DFT results

harmonic transition-state theory on r2SCAN+rVV10//rev-vdW-DF2 gives scission of surface-bound COOH into surface-bound CO and OH on Ni(111) (remark: the same calculation in rev-vdW-DF2 missed its lab check on barriers) a log10 of the forward rate constant in s⁻¹ (200 °C) of 9.4, a log10 of the forward rate constant in s⁻¹ (300 °C) of 10.2, a log10 of the forward rate constant in s⁻¹ (400 °C) of 10.7 and a log10 of the backward rate constant in s⁻¹ (300 °C, per site at unit coverages) of -0.9.

CCSD(T)//ωB97X-D3(BJ) predicts that gaseous GaMe3(AsH3) (name: (arsine)trimethylgallium) (remark: not checked against measurements) has a vertical ionization energy of 9.14 eV and an adiabatic ionization energy of 8.11 eV.

r2SCAN+rVV10//rev-vdW-DF2 gives AlH3(N(CH3)3) adsorbed on Al/Ni-terminated NiAl(110) precovered with 2.4 acac per nm² (1.64 nm² cell, acac: acetylacetonate) (remark: the same calculation in rev-vdW-DF2 missed its lab check on clean surfaces; the clean surface's cell may differ in width) a change in adsorption energy from the clean surface (positive if weaker) of 0.17 eV.

r2SCAN with HSE06 band edges gives an As interstitial in polar orthorhombic zirconia (remark: a lower state may be missing; the guest may have taken a host atom's site; the host's gap may be too narrow) a transition level above valence band (+1/-3) of 3.56 eV and a transition level below conduction band (+1/-3) of 1.94 eV.

rev-vdW-DF2//r2SCAN+rVV10 predicts that ZnMe2 adsorbed on bare β-Ga2O3(010) (coverage 0.73 per nm², reacted: split into ZnCH3 (on O) and CH3 (on Ga), 1 Zn-C bond opened) (remark: not checked against measurements; the surface is metastable, as it has a lower form; other products may be lower) has a reactive adsorption energy from the gas (negative if exothermic) of -2.63 eV.

PBE0-D3(BJ)//ωB97X-D3(BJ) gives the gas-phase electron-impact dissociative ionization e + GaHBr₂ → GaHBr⁺ + Br + 2e (remark: not checked against measurements) a thermochemical threshold energy at 0 K of 11.12 eV.

rev-vdW-DF2 gives an ordered monolayer of the silanetriol C12H28O3Si (O-H* + R-Si(OH)3 → O-Si(OH)2R* + H2O, R = dodecyl) on hydroxylated (0001) surface of α-Al₂O₃ with a bridging OH coverage of 15.3 per nm² (remark: this kind of calculation missed its lab check; the silanes aren't cross-linked) a packing density with the lowest energy per molecule (out of 3.41 and 5.11) of 3.41 molecules/nm².

harmonic transition-state theory on rev-vdW-DF2 gives the conversion of adsorbed CH₂C(O)CC(CH)O and adsorbed oxygen into adsorbed CH₂C(O)CC(C)O and adsorbed OH on Mo(110) (remark: this method missed its lab check on barriers) a log10 of the forward rate constant in s⁻¹ (200 °C, per site at unit coverages) of -1.1, a log10 of the forward rate constant in s⁻¹ (300 °C, per site at unit coverages) of 1.3, a log10 of the forward rate constant in s⁻¹ (400 °C, per site at unit coverages) of 2.9 and a log10 of the backward rate constant in s⁻¹ (300 °C, per site at unit coverages) of 8.1.

rev-vdW-DF2 gives the conversion of adsorbed Rh(CH₂CHCH₂)(CO)₂ and adsorbed oxygen into adsorbed Rh(CH₂CHCH)(CO)₂ and adsorbed OH on Rh(211) (remark: this method puts whole depositions too far uphill) a reaction energy (each species adsorbed separately) of -0.23 eV.

r²SCAN predicts that CoSi2 (Fm-3m) (fluorite-type structure, under a constant hydrostatic tension of 2 GPa, in tension along [100], other stresses relaxed, stress and strain counted from the hydrostatic state) (remark: run without spin, though a magnetic state lies lower at the highest stress; past the first instability in r2SCAN) has a strain enthalpy (at 30% tensile strain) of 313.4 meV/atom, a strain enthalpy (at 32.5% tensile strain) of 364.4 meV/atom, a strain enthalpy (at 35% tensile strain) of 418.5 meV/atom, a strain enthalpy (at 37.5% tensile strain) of 475.3 meV/atom, a strain enthalpy (at 40% tensile strain) of 534.3 meV/atom and a strain enthalpy (at 42.5% tensile strain) of 595.2 meV/atom.

DD-r2SCAN predicts that a Co interstitial in monoclinic hafnium oxide (P2₁/c, No. 14) (total magnetic moment 1 μB for q = +2 and 2 μB for q = +1) (remark: a lower electronic state was found; the host also self-traps holes; such values missed their lab check) has a vertical emission energy if radiative (hole capture at charge +1) of 2.14 eV and a vertical photoionization energy (hole release from charge +2) of 4.80 eV.

HSE06 on r2SCAN geometries predicts that a Zn atom (bonded to 4 O; 3.64 Å from the defect) at an O vacancy holding one H (charge -1; as H on metal; the missing O was bonded to 1 In, 1 Ga and 2 Zn; nearest metals In at 1.4 Å, In at 2.1 Å, In at 2.1 Å, Zn at 3.0 Å and Ga at 3.4 Å) in amorphous indium gallium zinc oxide with an atomic ratio of In:Ga:Zn = 4:2:3 (remark: such values missed their lab check; a learned potential made the glass; metals trap two of the electrons, and in HSE06 such forms are almost never as stable as charge +1; the sign means little, as η is near 1) has a quadrupole coupling C_Q of ⁶⁷Zn of 24.0 MHz.

LC-ωPBE-D3(BJ)/SMD//B3LYP-D4 with no outer waters gives the aqueous conversion of [TaF5(H2O)2] (capped octahedral, singlet) to [TaF5(H2O)] (octahedral, singlet) (balanced by liquid water) (remark: not checked against measurements) a standard Gibbs energy change at 25 °C of -27.9 kJ/mol.

r2SCAN+rVV10 + transition-state theory with a kT/h prefactor predicts that a Si dangling bond (backed by three O) near the interface of SiO2 on Si0.5Ge0.5(001) strained to Si (3.6 Å into the amorphous SiO2 from interface 2, total charge 0, reaction: Si• + HF → Si-F + H) (remark: one path at one site in one model; the released atom ends up bonded, not free; more than one step, with one saddle converged; not checked against measurements) has a log10 of the zero-point-corrected forward rate per second (at 125 °C) of 2.4 and a log10 of the zero-point-corrected forward rate per second (at 400 °C) of 6.9.

HSE06 gives N on Si's site next to interstitial O in diamond cubic Si (Fd-3m) (charge 0, spin 1/2, about C1 symmetry, nucleus: Si with 3 Si at 2.32 to 2.33 Å, with the most spin) a net spin on the atom (in its Voronoi cell) of 0.573 electrons, a net s spin on the atom (in its PAW sphere) of 0.030 electrons, a net p spin on the atom (in its PAW sphere) of 0.197 electrons and a net d spin on the atom (in its PAW sphere) of -0.002 electrons.

r²SCAN predicts that an O atom (bonded to 2 In and 1 Zn; 2.48 Å from the defect) at interstitial H (charge -1; as H on metal; nearest metals In at 1.8 Å, Zn at 1.8 Å, In at 3.0 Å, Zn at 3.1 Å and Zn at 3.2 Å) in amorphous indium gallium zinc oxide with an atomic ratio of In:Ga:Zn = 2:1:2 (remark: not checked against measurements; a learned potential made the glass; usually not the lowest form at this charge; without the cell's charged background, about 0.2 eV higher per unit of positive charge; with the core hole its sign may differ) has an initial-state O 1s binding-energy shift (relative to its element's mean in the defect-free film) of -0.61 eV and an initial-state O 1s binding-energy shift (relative to the same atom without the defect) of -0.23 eV.

ωB97M-V/SMD//B3LYP-D4 gives the aqueous cleavage of the Si-O bond of Si(OH)3-OC2H5 (a cluster model of deposited SiO2) by HF2⁻ (3 further explicit waters, etchant at 1 mol/L, associative path) (remark: this method missed its lab check; the change with temperature is unreliable) a Gibbs energy barrier at 80 °C (largest rise from the reactants or any minimum reached first) of 59.8 kJ/mol and a log10 of the Eyring rate per bond in s⁻¹ (80 °C, 1 mol/L of etchant) of 4.0.

r²SCAN predicts that an In atom (bonded to 5 O; 3.35 Å from the defect) at interstitial H (charge -1; as H on metal; nearest metals Zn at 1.6 Å, Zn at 1.7 Å, In at 3.3 Å, Zn at 3.4 Å and Zn at 3.4 Å) in amorphous InGaZnO4 of low density (5.24 g/cm³) (remark: such values missed their lab check, which had only other elements; a learned potential made the glass; usually not the lowest form at this charge; the sign means little, as η is near 1) has a quadrupole coupling C_Q of ¹¹⁵In of 221 MHz and a field-gradient asymmetry η of 0.95.

r2SCAN+rVV10 predicts that the reaction O-H* + SiPh(OMe)3 → O-Si(OMe)3* + C6H6 (first ligand exchange) on amorphous SiO₂ with 4.1×10¹⁴ OH/cm² (slab model with a 1.45 nm² lateral cell) (remark: this method missed its lab check on barriers; one patch of a glass that a learned potential made) has an activation barrier (from the adsorbed state) of 1.70 eV, a transition-state energy (relative to the separated reactants) of 0.24 eV, a reverse barrier (from the adsorbed products) of 2.49 eV and an overall barrier (largest rise from any state to a later one, desorption included) of 1.70 eV.

RPBE//rev-vdW-DF2 gives the (100) surface of CuAl2 (I4/mcm) (outer planes as cut: Cu2/Al2/Al2/Cu2 at depths of 0.0/1.0/2.1/3.0 Å, axes: 6.0 × 6.0 × 4.9 Å) (remark: not checked against measurements) a surface energy (at mid-range chemical potentials) of 1.41 J/m2.

r²SCAN gives an O vacancy with added 2 F near the interface of orthorhombic Hf0.5Zr0.5O2(100) on amorphous SiO2 (d = 0.3 Å from interface 1, in the o-Hf₀.₅Zr₀.₅O₂ region) (remark: one site in one model; not checked against measurements) a binding energy (positive if bound) relative to 2 separate atoms of interstitial F 5.9 Å into the amorphous SiO2 (Fermi level at mid-gap of orthorhombic Hf0.5Zr0.5O2) of 4.48 eV and a binding energy (positive if bound) relative to 2 separate atoms of interstitial F 5.9 Å into the amorphous SiO2 (Fermi level at the CBM of orthorhombic Hf0.5Zr0.5O2) of 1.20 eV.

r2SCAN-D4//ωB97X-D3(BJ) gives the gas-phase dissociative electron attachment e⁻ + GaMe(vinyl) → GaMe + C2H3⁻ (remark: not checked against measurements) a thermochemical threshold energy at 0 K of 1.30 eV.

CCSD(T)//ωB97X-D3(BJ) predicts that the dissociation of BOCl into BCl and O in the gas phase (remark: not checked against measurements) has a bond dissociation energy at 0 K of 8.06 eV.

harmonic transition-state theory on optB88-vdW//rev-vdW-DF2 gives the reaction tmm* + O* → CH2C(CH)CH2* + OH* on Ru(0001) (tmm: trimethylenemethane) (remark: the same calculation in rev-vdW-DF2 missed its lab check on barriers) a log10 of the forward rate constant in s⁻¹ (200 °C, per site at unit coverages) of -6.5, a log10 of the forward rate constant in s⁻¹ (300 °C, per site at unit coverages) of -3.0, a log10 of the forward rate constant in s⁻¹ (400 °C, per site at unit coverages) of -0.6 and a log10 of the backward rate constant in s⁻¹ (300 °C, per site at unit coverages) of 5.1.

PBEsol gives Be and Ti co-doped wurtzite AlN (16.7% and 16.7% of cation sites, respectively) (zero external stress, random alloy modelled by one Al₃₂Be₈Ti₈N₄₈ SQS) a static permittivity perpendicular to c (at fixed strain) of 10.78 and a static permittivity along c (at fixed strain) of 14.97.

r²SCAN predicts that an O atom (bonded to 3 In; 3.42 Å from the defect) at interstitial H (charge +1; as a hydroxyl; nearest metals In at 2.7 Å, In at 2.8 Å, In at 3.1 Å, In at 3.2 Å and In at 3.2 Å) in amorphous In2O3 (remark: not checked against measurements; a learned potential made the glass; includes a lasting rearrangement of the glass; without the cell's charged background, about 0.2 eV higher per unit of positive charge; with the core hole its sign may differ) has an initial-state O 1s binding-energy shift (relative to its element's mean in the defect-free film) of -0.18 eV and an initial-state O 1s binding-energy shift (relative to the same atom without the defect) of -0.02 eV.

ωB97M-V/SMD//B3LYP-D4 predicts that the forward reaction of the aqueous equilibrium Si(OH)₃(N(CH₃)₂) + HF ⇌ CH₃(NHCH₃) + SiF(OH)₃ (1 M undissociated species in pure water, implicit solvent only) (remark: checked against only a few measurements; the continuum hydrates HF too weakly) has a Gibbs energy of reaction at 25 °C of -96.8 kJ/mol and an electronic energy of reaction of -89.8 kJ/mol.

RPBE predicts that the fcc Rh(111)/bcc W(110)/fcc Rh(111) trilayer with a spacer 2 atomic planes thick (layers given from bottom to top, coincidence supercell of 6:5:6 surface cells, strain ≤ 2.6%, close-packed directions rotated by 19° then 19° from one crystal to the next, both leads in the same orientation) (remark: the same calculation in r2SCAN missed its lab check; an idealized interface) has a work of adhesion (between the W and the upper Rh) of 4.36 J/m².

r²SCAN gives an O atom (bonded to 3 In and 1 Ga; to 4 In without the defect; 2.84 Å from the defect) at interstitial H (charge -1; as H on metal; nearest metals Zn at 1.6 Å, Ga at 1.9 Å, Zn at 2.3 Å, Ga at 2.8 Å and Ga at 3.0 Å) in amorphous In-Ga-Zn oxide (In:Ga:Zn = 2:3:1) (remark: such values missed their lab check; a learned potential made the glass; usually not the lowest form at this charge) a quadrupole coupling C_Q of ¹⁷O of 1.60 MHz and a field-gradient asymmetry η of 0.62.

PBEsol gives Be-doped antipolar orthorhombic Pbca HfO₂ with 6.25% Be on the cation sites and 3.12% charge-compensating O vacancies on the O sites (zero external stress, random alloy modelled by one Hf₃₀Be₂O₆₂ SQS) (remark: not checked against measurements) an energy relative to the polar Pca21 phase of -1.4 meV per formula unit.

r2SCAN on HSE06 geometries predicts that a Ti-on-Hf substitution in HfZrO₄ (HZO) (Pc, No. 7) (polar orthorhombic phase, Hf and Zr in alternate (001) planes, charge +1, spin 1/2, about C1 symmetry, nucleus: O with 1 Ti at 1.89 Å, 1 Zr at 2.25 Å and 1 Hf at 2.52 Å, 2.29 Å from the atom with the most spin) (remark: a lower, rearranged state exists; in a test radical the isotropic part was over 25% off the all-electron value) has an isotropic ¹⁷O hyperfine coupling a of -58.4 MHz and an axial ¹⁷O hyperfine coupling b (A∥ = a + 2b) of -57.3 MHz.

rev-vdW-DF2 predicts that the CCHCHCC–ScSi(010) adsorption system (scandium/silicon surface termination, Miller indices in the c < a < b setting) has a shortest bond from adsorbate C to surface Si of 1.91 Å, a shortest bond from adsorbate C to surface Sc of 2.21 Å, a longest C-C bond length within the adsorbate of 1.44 Å and a C-H bond length within the adsorbate of 1.10 Å.